We ran HSE06 on fluorine substituting for oxygen paired with boron substituting for silicon (F_{O}–B_{Si}) in alpha-quartz silicon dioxide (charge-state-specific ground-state geometry) (remark: not checked against measurements) and found that its hydrostatic strain-induced shift in formation energy for charge state q = 0 at ΔV/V = -1.5% is -19 meV, its hydrostatic strain-induced shift in formation energy for charge state q = 0 at ΔV/V = +1.5% is 18 meV, its change in defect formation energy at -2% biaxial strain in the (001) plane for charge state 0 is -63 meV, its change in defect formation energy at +2% biaxial strain in the (001) plane for charge state 0 is 43 meV, its change in defect formation energy at -1% strain under uniaxial stress along [100] for charge state 0, most favorable orientation is -41 meV and its change in defect formation energy at +1% strain under uniaxial stress along [100] for charge state 0, most favorable orientation is -10 meV.

We ran r2SCAN ΔSCF on a W atom (bonded to 2 O at 2.06 to 2.43 Å and 8 W at 2.60 to 3.27 Å; in the electrode's outer plane) in a stack of monoclinic HfO2(010) film with W(110) top and bottom electrodes and 5.6 × 10¹⁴ cm⁻² of extra oxygen (remark: atoms' shifts narrowly missed their lab check; one small model of the interface) and found that its E_B(W 4f7/2) relative to E_F, calibrated to one measured peak is 31.06 eV and its XPS binding-energy shift of W 4f referenced to the average line in the electrode's interior is -0.04 eV.

We ran r2SCAN+rVV10 on hydroxylated β-Ga2O3(010), with 5.8 terminal OH and 5.8 bridging OH per nm², after adsorbing 4.4 HCl per nm² (1.37 nm² cell) and found that its initial mean Bader charge of surface O later bonded to 1 added H is -1.26 e and its mean QTAIM (Bader) atomic charge of surface O in the modified surface, 1 added H attached is -1.26 e.

When a Ga atom (bonded to 4 O; 3.92 Å from the defect) at an O vacancy holding two H (charge +2; as one H on metal and a hydroxyl; the missing O was bonded to 3 In and 1 Zn; nearest metals In at 2.0 Å, Zn at 2.1 Å, In at 2.3 Å, In at 2.7 Å and Ga at 3.1 Å) in amorphous In-Ga-Zn-O (In:Ga:Zn = 4:2:3) is calculated with LAK on r2SCAN geometries (remark: such values missed their lab check; a learned potential made the glass), the ⁷¹Ga quadrupole coupling constant (C_Q) is 19.6 MHz.

We ran B3LYP-D4/C-PCM on the second intermediate in the aqueous cleavage of the Si-N bond of Si(NH2)2-NH in the ring Si(NH2)2NH(SiH2NH) (a cluster model of silicon nitride) by H3PO4 (3 further explicit waters, etchant at 1 mol/L, associative path; at this point: adduct) and found that its d(Si–N) for the bond to the leaving group is 2.067 Å, its new-bond length d(Si–O) is 1.669 Å and its angle between the newly bound group and the leaving group at the reaction center is 92 deg.

We ran r2SCAN ΔSCF on a Zn atom (neighbours O at 1.93, 1.93, 1.96 and 2.12 Å; nearest metal In at 2.86 Å) in a-InGaZnO4 model prepared by cooling at 270 K/ps (quenched sample no. 6, free of defects) (remark: not checked against measurements; a learned potential made the glass) and found that its Zn 2p binding energy relative to the average for zinc in the defect-free film is -0.24 eV.

When the elementary step SiH3* + * → SiH2* + H* on Mo(110) is calculated with harmonic transition-state theory on optB88-vdW//rev-vdW-DF2 (remark: the same calculation in rev-vdW-DF2 missed its lab check on barriers), the log10 of the forward rate coefficient in s⁻¹ at 200 °C is 11.9, the log10 of the forward rate coefficient in s⁻¹ at 300 °C is 12.1, the log10 of the forward rate coefficient in s⁻¹ at 400 °C is 12.2 and the log10 of the reverse rate coefficient in s⁻¹ per surface site at 300 °C, for unit coverages of the reacting species is 8.4.

We ran HSE06 (relaxed in HSE06) on self-trapped holes (peroxide, charge state +2) in amorphous In-Zn-O (In:Zn = 5:1) (on atoms within a few Å of an O site at the VBM, initially bonded to Zn (1.87 Å), Zn (1.88 Å) and In (2.07 Å)) (remark: a learned potential made the glass; not checked against measurements, and a related check on crystals missed; one site in one model) and found that its effective correlation energy U_eff is -0.37 eV.

When interstitial oxygen paired with carbon substituting for aluminum (O_{i}–C_{Al}) in corundum (aluminum oxide) (q = -1, point group C1) is calculated with HSE06 at r2SCAN's lattice, the minimum O-C bond distance at the defect site is 1.157 Å.

When C on Si's site next to interstitial C in diamond cubic Si (space group Fd-3m) (charge 0, spin 1, about D2d symmetry, nucleus: Si with 4 Si at 2.35 to 2.36 Å, 9.24 Å from the atom with the most spin, mean of 8 alike) is calculated with PBEsol on HSE06 geometries, the net unpaired spin inside the atomic Voronoi polyhedron is 0.005 electrons.

When anatase-phase TiO2 ((100) film at +3% biaxial strain, space group Imma, the ideal anatase cell's axes, single domain at 0 K and fixed strain) is calculated with PBEsol (remark: the same calculation in r2SCAN+rVV10 missed its lab check), the large-signal ε_r (E ⊥ film plane, ±1 MV/cm) is 47.9, the induced out-of-plane polarisation at a field of 1 MV/cm is 4.16 μC cm⁻² and the volumetric energy storage density (ESD) at 1 MV/cm applied across the film thickness is 2.07 J/cm³.

When Pca2₁ ZrO2 with 6.25% Sc on cation sites, compensated by vacancies on 1.56% of O sites ((001) film with ε_xx = ε_yy = -3% in the film plane, one Zr30Sc2O63 SQS supercell, all polar units switched together via the tetragonal phase) is calculated with HSE06 on r2SCAN+rVV10 geometries (remark: not checked against measurements), the energy barrier for polarization reversal is 29.4 meV per formula unit.

When gas-phase formation of the bare Zr⁺ ion via e⁻ + Zr(SH) → Zr⁺ + SH + 2e⁻ is calculated with r2SCAN-D4//ωB97X-D3(BJ) (remark: not checked against measurements; a ground state's spin is unsure; an atom's spin-orbit lowering may be too small; the neutral has a lower form), the reaction threshold energy from thermochemistry at 0 K is 10.24 eV.

When tetrakis(dimethylamido)hafnium adsorbed on a full inhibitor layer of hexafluoroacetylacetone (enol) (bound by Hhfac → C5HO2F6* + ½ H2; 2.0 per nm²) on bare (110) face of tungsten (1.48 nm² supercell) is calculated with r2SCAN+rVV10 (remark: not checked against measurements), the adsorption energy for molecular (undissociated) adsorption, negative if favorable is -1.08 eV.

We ran r2SCAN ΔSCF on r2SCAN+rVV10 geometries on a surface N atom (bonded to 4 Ga; 2.7 Å below the surface's top heavy atom; one of 6 alike) of (10-10)-oriented GaN whose outermost Ga atoms each carry one NH2 and whose outermost N atoms each carry one H (remark: its lab check passed, but had no case like this) and found that its binding energy E_b of the nitrogen 1s level with respect to the vacuum level on a scale anchored to one measured peak is 401.12 eV, its binding energy offset of the nitrogen 1s photoemission peak from the substrate's own peak is 0.05 eV, its initial-state contribution to the N 1s core-level shift relative to the substrate peak is -0.08 eV and its final-state relaxation term in BE(N 1s) − BE(substrate N 1s) is 0.13 eV.

When gaseous Rh(hfac)3 (hfac: hexafluoroacetylacetonato) is calculated with PBE0-D3(BJ), the Rh-O bond length (central atom to ligand) is 1.987 Å, the partial charge on the central Rh from IAO population analysis is 1.24 e and the QTAIM charge on the central Rh is 1.55 e.

We ran RPBE//rev-vdW-DF2 on SiI3/Mo5Si3(110) (Si-terminated) (remark: the same calculation in rev-vdW-DF2 missed its lab check; some starts fell apart, so it may be short-lived) and found that its formation energy referenced to gas-phase HI, SiH4 and H2 is -2.12 eV.

We ran HISS on a hydrogen interstitial defect paired with a fluorine interstitial defect (H_{i}–F_{i}) in monoclinic hafnia (space group P21/c) (spin magnetic moments of 1 and 0 μB in charge states -1 and -2, respectively, metastable in charge state -2) (remark: one charge is never the lowest (negative U); the pair isn't bound at some charges; one charge would lose its carrier to a band) and found that its ΔQ in the one-dimensional configuration coordinate diagram (-1/-2) is 2.36 amu^½ Å and its maximum ionic displacement between the -1 and -2 charge states is 0.13 Å.

When the transformation of H2O2 plus SiH(SiH3)2(SiH2OH) into H2O plus SiH(SiH3)2(OSiH2OH) under aqueous conditions (1 M undissociated species in pure water, implicit solvent only) is calculated with r2SCAN-D4/SMD//B3LYP-D4 (remark: checked against only a few measurements), the ΔG of reaction (25 °C) is -498.5 kJ mol⁻¹.

We ran ωB97X-D3(BJ) on gaseous CBr2I2⁻ (doublet, anion of: dibromodiiodomethane) and found that its lowest Hirshfeld spin population among the iodine atoms is 0.09 and its highest Hirshfeld spin population among the iodine atoms is 0.45.

We ran rev-vdW-DF2 on the reaction CH3N(CH)NH2* → CH3NCH* + NH2* on Ru(0001) (remark: this method missed its lab check) and found that its energy barrier for the surface reaction from the adsorbed initial state is 0.22 eV.

We ran RPBE//rev-vdW-DF2 on the reaction C6H6* → cyclo[CCHCHCHCHCH]* + H* on Si-terminated hexagonal MoSi2(10-11) (remark: the reactant is unbound in this method, so this means little) and found that its energy barrier for the surface reaction from the adsorbed initial state is 1.03 eV.

When a 6-layer WS2 slab with the stacking sequence AbA BcB CaC AbA BcB CaC (stacking listed bottom to top, anions in uppercase) is calculated with rev-vdW-DF2 with spin-orbit coupling (remark: not checked against measurements), the projected weight of the lowest-energy conduction band state on layer 5 from the bottom is 2 % and the projected weight of the lowest-energy conduction band state on layer 6 from the bottom is 0.00 %.

We ran r2SCAN+rVV10 on a shorted capacitor of wurtzite Al0.67Sc0.33N (0001) between Pt(111) electrodes (8 cation planes thick, ordered alloy with zigzag chains of the rarer cation, fcc Pt strained to fit the film, abrupt single-domain model, with 1/3 N added for each outermost cation at its top interface, polarized toward the top interface) (remark: not checked against measurements) and found that its electron barrier shift ΔΦ_e at the upper interface (nonstoichiometric minus stoichiometric) is -0.04 eV.